Calculated properties

the reaction CHCO* → CHC* + O* on W(110) was studied in rev-vdW-DF2 (remark: not checked against measurements), where its reaction energy (each species adsorbed separately) equals -2.06 eV. Within HSE06, Lu8Te (P-62m, no. 189) (cell and coordinates from the r²SCAN meta-GGA) is found to have a ballistic conductance per area (across the (0001) plane) of 0.527 ×10¹⁵ S/m², a ballistic conductance per area (across the (10-10) plane) of 0.200 ×10¹⁵ S/m², a ballistic conductance per area (across the (11-20) plane) of 0.202 ×10¹⁵ S/m² and a ballistic conductance per area (across the (10-11) plane) of 0.487 ×10¹⁵ S/m². Within HSE06+D3(BJ)//r2SCAN+rVV10, a 6-atom Cu cluster adsorbed on Si(111) whose top Si atoms each carry one CH3 (most stable configuration found, no reaction with the surface) (remark: the same calculation in r2SCAN+rVV10 missed its lab check) is found to have a binding energy per atom against free atoms (positive if bound) of 1.82 eV and an energy to split into adsorbed clusters of 4 and 2 atoms of 2.09 eV. Within HSE06, a carbon-for-oxygen substitution in quartz (SiO2) (P3_221, no. 154) (spin magnetic moments of 1 and 2 μB in charge states +1 and 0, respectively, metastable in charge state 0) (remark: one charge is never the lowest (negative U); from an extrapolated curve; such values missed their lab check) is found to have a relaxation energy (charge 0, from the geometry of charge +1) of 2.83 eV. Within DD-RSH-CAM, a scandium-for-zinc substitution in zincite (ZnO) is found to have a distance from the Sc atom to its nearest neighbour, O (charge +1) of 1.97 Å and a displacement of the Sc atom from the lattice site (charge +1) of 0.03 Å. Within r2SCAN ΔSCF on r2SCAN+rVV10 geometries, a C atom (in CH3; bonded to 3 H, and to 2 Mo of the surface) of reacted InMe3 (split into CH3In (on Mo) and 2 × CH3 (on Mo)) on half-monolayer (2×1) phase of O in triply coordinated sites on Mo(110) (adsorption density 0.89 nm⁻²) (remark: its lab check passed, but had no case like this; other products may be lower) is found to have a core-level C 1s binding energy (from the Fermi level, calibrated to one measured line) of 283.46 eV. The reaction Ru(dmbd)(CO)3 → Ru(dmbd)(CO)3* (between the inhibitors; Ru(dmbd)(CO)3 = tricarbonyl(2,3-dimethylbutadiene)ruthenium) at a full inhibitor layer of ethanol (bound by EtOH → C2H5O* + ½ H2; 5.7 per nm²), less one molecule per cell, on bare Ru(0001) surface (10 Pa gas pressure, 1.57 nm² cell) was studied in transition-state theory on r2SCAN+rVV10 (remark: not checked against measurements; from a constrained structure, not a true saddle; other bonds change too; the inhibitors move aside, over an unknown barrier; the top may be a constrained point on the way into the layer; with estimated vibrations), where its log10 of the net rate per site in s⁻¹, ignoring competing reactions (150 °C) equals -11.7, its log10 of the net rate per site in s⁻¹, ignoring competing reactions (250 °C) equals -10.0 and its log10 of the net rate per site in s⁻¹, ignoring competing reactions (350 °C) equals -8.7. atomic Br adsorbed on Si-terminated tetragonal MoSi2(112) precovered with 7.3 Si per nm² (1.24 nm² cell) was studied in r2SCAN+rVV10//rev-vdW-DF2 (remark: the same calculation in rev-vdW-DF2 missed its lab check on clean surfaces; the surface itself rearranges; the layer rearranges into a lower form than its reference; the search may have missed a lower arrangement of the layer), where its adsorption energy (negative if bound) equals -3.28 eV and its change in adsorption energy from the clean surface (positive if weaker) equals 0.09 eV. Within ωB97M-V//ωB97X-D3(BJ), the gas-phase dissociation ZrF2(OH)⁺ → ZrF2 + OH⁺ (remark: not checked against measurements; a ground state's spin is unsure) is found to have a dissociation energy at 0 K of 11.42 eV. Within LAK + Boltzmann transport with a constant mean free path, Mo3S4 (R-3, no. 148) (cell and coordinates from the r²SCAN meta-GGA) (remark: the same calculation in r2SCAN missed its lab check; the mean Hall coefficient's sign depends on the scattering that is assumed) is found to have an ordinary weak-field Hall coefficient at 295 K (negative if electron-like) (field along a) of -4.02 ×10⁻¹⁰ m³/C, an ordinary weak-field Hall coefficient at 295 K (negative if electron-like) (field along c) of 2.68 ×10⁻¹⁰ m³/C and an ordinary weak-field Hall coefficient at 295 K (negative if electron-like) (averaged over directions) of -1.79 ×10⁻¹⁰ m³/C. Within r2SCAN+rVV10, (cyclopentadienyl)tris(dimethylamido)hafnium adsorbed on amorphous TiO2 surface with an OH density of 4.1 nm⁻² (surface cell area 1.46 nm²) (remark: one patch of a glass that a learned potential made; the adsorbed molecule has a nearly broken bond) is found to have a shortest distance from the molecule's N to the surface's Ti of 2.02 Å, a shortest distance from the molecule's Hf to the surface's O of 2.25 Å, an elongation of the molecule's most stretched Hf-N bond on adsorption of 24 % and a net Bader charge of the adsorbed molecule of 0.33 e. Within scalar-relativistic Hartree-Fock, an isolated neutral Cr–Ge atom pair (lowest-energy state found, with respect to the isolated atoms) (remark: not checked against measurements) is found to have an interaction energy (0.6 Å apart) of 683.0 eV, an interaction energy (0.7 Å apart) of 409.1 eV, an interaction energy (0.8 Å apart) of 259.4 eV, an interaction energy (0.9 Å apart) of 167.5 eV, an interaction energy (1 Å apart) of 108.1 eV and an interaction energy (1.1 Å apart) of 69.46 eV. Within scalar-relativistic ωB97M-V, an isolated neutral Se–Au atom pair (lowest electronic state found, head-on collision, vs. center-of-mass energy) (remark: not checked against measurements) is found to have a distance of closest approach (at 1 eV) of 1.853 Å, a distance of closest approach (at 3 eV) of 1.773 Å, a distance of closest approach (at 10 eV) of 1.616 Å, a distance of closest approach (at 30 eV) of 1.415 Å, a distance of closest approach (at 100 eV) of 1.165 Å and a distance of closest approach (at 300 eV) of 0.935 Å. Au2TiAl (Fm-3m, no. 225) was studied in r2SCAN (remark: the lattice has imaginary phonons at 295 K in one or more functionals), where its lattice constant a equals 6.4121 Å. Within optB88-vdW//r2SCAN+rVV10, the reaction Mo(NMe2)4 → C8H23MoN4* + H* (by C-H scission, on the surface's metal atoms; Mo(NMe2)4 = tetrakis(dimethylamido)molybdenum) at a full inhibitor layer of aniline (bound by aniline → C6H6N* + ½ H2; 4.5 per nm²), less one molecule per cell, on clean TiN (100) facet (surface cell area 1.78 nm²) (remark: not checked against measurements; other bonds change too) is found to have a reaction energy (from the separated reactants to the adsorbed products) of 0.22 eV. dissociative electron attachment to gas-phase H3PO4 producing PO(OH)2⁻ and OH (parent molecule: phosphoric acid) was studied in CCSD(T)//ωB97X-D3(BJ) (remark: not checked against measurements), where its thermochemical threshold energy at 0 K equals 2.79 eV. Within ωB97X-D3(BJ), gaseous TaClBr⁻ (triplet, anion of: bromochlorotantalum) (remark: a ground state's spin is unsure) is found to have a Ta-Cl distance of 2.338 Å, a Ta-Br distance of 2.493 Å and a Br-Ta-Cl angle of 179 degrees. an orthorhombic (Pca2_1) Hf0.5Zr0.5O2(001) ferroelectric capacitor with Mo(110) electrodes at zero bias (8 cation planes thick, ordered alloy, bcc Mo strained to fit the film, abrupt single-domain model, polarization counted from cubic fluorite, with 1/2 O added and 1/2 H added for each outermost cation at its top interface, polarized away from the top interface) was studied in LDA on r2SCAN+rVV10 geometries (remark: not checked against measurements; includes any change in the interface's reconstruction), where its energy change from the stoichiometric interface (relative to O2 and H2 at 0 K, uncorrected) equals -5.01 eV per OH added. the reaction (CH3)3CNH2* → CH3C(CH2)(CH3)NH2* + H* on Ir(111) precovered with 11.6 F per nm² (1.03 nm² cell) was studied in rev-vdW-DF2 (remark: this method missed its lab check on clean surfaces' barriers; any barrier to entering the layer is left out), where its energy of the transition state relative to the gas-phase reactant equals -2.99 eV. Within HSE06 on r2SCAN geometries, an O atom (bonded to 1 In and 2 Ga; 3.02 Å from the defect) at an O vacancy (charge 0; the missing O was bonded to 2 In and 1 Ga; nearest metals In at 1.9 Å, In at 1.9 Å, Ga at 3.0 Å, In at 3.1 Å and Ga at 3.5 Å) in glassy InGaZnO4 (remark: such values missed their lab check; a learned potential made the glass) is found to have a quadrupole coupling C_Q of ¹⁷O of 5.81 MHz. Within RPBE//rev-vdW-DF2, the elementary step SiBr2CH3* + * → SiBrCH3* + Br* on NbSi2(10-12) with Si termination (remark: no saddle, as the path falls straight to the products) is found to have an energy of the proposed path's top above the adsorbed reactant of 0.15 eV. the gas-phase reaction GaH2 → GaH + H was studied in a collision-limit estimate on ωB97M(2)//PBE0-D3(BJ) (remark: not checked against measurements), where its log10 of an upper bound on the high-pressure rate constant in s⁻¹ (200 °C) equals -3.1, its log10 of an upper bound on the high-pressure rate constant in s⁻¹ (300 °C) equals 0.1 and its log10 of an upper bound on the high-pressure rate constant in s⁻¹ (400 °C) equals 2.4. Within r2SCAN+rVV10, HfCl4 adsorption on GaN(0001) covered by OH on 0.75 and H2O on 0.25 of the top Ga atoms (molecular adsorption, coverage 0.95 nm⁻²) (remark: the slab has an unscreened polarization field; the surface is metastable, as it has a lower form; a bond of the surface opens) is found to have a net Bader charge on the adsorbate of -0.07 e and a vacuum level shift on adsorption of 1.89 eV. Within optB88-vdW//rev-vdW-DF2, CH3NCH* dissociation to CH3NC* and H* on C54-phase TiSi2(131) with mixed Si/Ti termination (indexed with a < b < c) (remark: the same calculation in rev-vdW-DF2 missed its lab check) is found to have an activation barrier from the adsorbed reactant of 0.80 eV. the aqueous reaction of H3PO4 with Si(NHSiH3)2(OH)–NHSiH3 (a molecular model of silicon nitride) to cleave the Si–N linkage (1 M etchant, 3 more waters treated explicitly, associative channel) was studied in PBE0-D3(BJ)/SMD//B3LYP-D4 (remark: this method missed its lab check; the vibrations don't confirm a saddle), where its Gibbs energy of the first transition state relative to the separated reactants (Si-O forms, 25 °C) equals 41.4 kJ/mol. Within r2SCAN with HSE06 band edges, the hydrogen interstitial in Pb2ZrTiO6 (R3m, no. 160) (remark: a lower state may be missing) is found to have a highest stable charge of 1 e and a lowest stable charge of -1 e. Within rev-vdW-DF2 with HSE06 band edges, a chromium-for-aluminum substitution in zinc-blende AlAs (atoms exchanged with reservoirs of the pure elements) (remark: not checked against measurements) is found to have a formation energy with Fermi level in mid gap of 2.23 eV and a most stable charge with Fermi level in mid gap of 0.00 e. Within HSE06 on r2SCAN+rVV10 geometries, polar orthorhombic (Pca21) ZrO2 with Sc on 6.25% of the cation sites and compensating vacancies on 1.56% of the O sites ((001) film at +1% biaxial strain, one quasi-random Zr30Sc2O63 cell, uniform polarization reversal with oxygen crossing the cation planes, through Pbcm) (remark: not checked against measurements) is found to have a switching barrier of 170.3 meV per formula unit. Within optB88-vdW//rev-vdW-DF2, the reaction HCl* + O* → OH* + Cl* on Si-terminated tetragonal WSi2(112) (remark: the same calculation in rev-vdW-DF2 missed its lab check; the surface itself rearranges; a lower minimum lies just before the saddle; the top lies below the separated reactants or products) is found to have an activation barrier from the separately adsorbed reactants of -0.03 eV. Within r2SCAN, an O atom (bonded to 2 In and 1 Ga; 3.49 Å from the defect) at interstitial H (charge -1; as H on metal; nearest metals Ga at 1.7 Å, In at 1.9 Å, Zn at 2.2 Å, Ga at 3.0 Å and In at 3.4 Å) in amorphous indium gallium zinc oxide with an atomic ratio of In:Ga:Zn = 3:1:2 (remark: such values missed their lab check; a learned potential made the glass; the structure isn't a minimum in HSE06; usually not the lowest form at this charge) is found to have a quadrupole coupling C_Q of ¹⁷O of 4.85 MHz and a field-gradient asymmetry η of 0.15. Ge (Fd-3m, no. 227) (uniaxial tension along [111] superimposed on a constant hydrostatic tensile stress of 2 GPa, other stress components relaxed, stress and strain relative to the hydrostatic state) was studied in PBEsol (remark: not checked against measurements), where its ideal tensile strength (first peak of the true stress) equals 11.6 GPa and its engineering tensile strain at the peak stress equals 17.5 %. Within r2SCAN, the Σ29 (520)[001] symmetric tilt grain boundary in fcc Au (remark: this method missed its lab check) is found to have a grain boundary energy of 0.416 J/m² and an excess volume per area of 0.36 Å.